Simulation summary

| Crystal | Symmetry | System | Functional | Result |
|---|---|---|---|---|
| W₈NbMo | P1̄ | -4.5% (001) biaxial strain, out-of-plane dimension fixed | hybrid DFT (HSE06) | strain energy E_s 160.7 meV/atom; avg. in-plane stress (+ = tension) -40.00 GPa |
| alpha-BeO | - | -1.5% (112̄0) biaxial strain | Tersoff (force field) | strain energy E_s 5.543 meV/atom; avg. in-plane stress (+ = tension) -8.181 GPa |
| Ga4Se3S | P63mc | +2.4% biaxial strain in the (0001) plane | r2SCAN+D3(BJ) | strain energy E_s 10.51 meV/atom; avg. in-plane stress (+ = tension) 2.833 GPa |
| BaSiF₆ | R3̄m | +2% uniaxial strain parallel to [0001] | DFT-PBEsol | strain energy E_s 1.706 meV/atom; stress along the uniaxial loading direction (positive for tension) 2.018 GPa |
| Na₃AuO | Pm3̄m | +3% (001) biaxial strain, out-of-plane dimension fixed | MACE-MPA-0 (machine-learned potential) | strain energy E_s 9.358 meV/atom; avg. in-plane stress (+ = tension) 2.293 GPa |
| ordered Ga₀.₂Al₀.₈N | Imm2 | ε = +1% along [100], all other strain components zero | DFT-PBEsol | strain energy E_s 1.235 meV/atom; stress along the uniaxial loading direction (positive for tension) 3.861 GPa |
| WAs₂ | C2/m | +1% (001) biaxial strain, out-of-plane dimension fixed | CHGNet 0.3.0 (machine-learned potential) | strain energy E_s 2.617 meV/atom; avg. in-plane stress (+ = tension) 2.380 GPa |
| Cs₄Ca₂Te₃S | Cm | shear strain of +4.5% between the [001] and [010] directions | PET-OMat-S (machine-learned potential) | strain energy E_s 0.896 meV/atom; shear stress 0.171 GPa |
| Cd₂Sn₂P₃Sb | C2 | +4.5% (010) biaxial strain, out-of-plane dimension fixed | DFT (r2SCAN) | strain energy E_s 40.27 meV/atom; avg. in-plane stress (+ = tension) 4.670 GPa |
| Li₄NCl | R3̄m | -1% (0001) biaxial strain | DFT (LDA) | strain energy E_s 1.095 meV/atom; avg. in-plane stress (+ = tension) -1.336 GPa |
| CsMg₄PAs₂ | P4/mmm | -2% (100) biaxial strain | DFT (LDA) | strain energy E_s 4.989 meV/atom; avg. in-plane stress (+ = tension) -1.652 GPa |
| InAl3P2Sb2 | R3m | +0.5% biaxial strain in the (0001) plane | PBEsol+D3(BJ)+SOC | strain energy E_s 0.538 meV/atom; avg. in-plane stress (+ = tension) 0.681 GPa |
| CdTe | - | +3% uniaxial strain parallel to [110] | DFT (r2SCAN) | strain energy E_s 3.764 meV/atom; stress along the uniaxial loading direction (positive for tension) 1.134 GPa |
| SrAl₂O₄ | C2 | +1.5% (010) biaxial strain | DFT-PBEsol | strain energy E_s 2.558 meV/atom; avg. in-plane stress (+ = tension) 1.970 GPa |
| GaAlS₃ | Cc | +0.5% uniaxial strain parallel to [001] | DFT-PBEsol | strain energy E_s 0.132 meV/atom; stress along the uniaxial loading direction (positive for tension) 0.397 GPa |
| ZrS₂ | P6₃mc | +2% uniaxial strain parallel to [112̄0] | PET-OMat-S+D3(BJ) (machine-learned potential) | strain energy E_s 3.310 meV/atom; stress along the uniaxial loading direction (positive for tension) 2.382 GPa |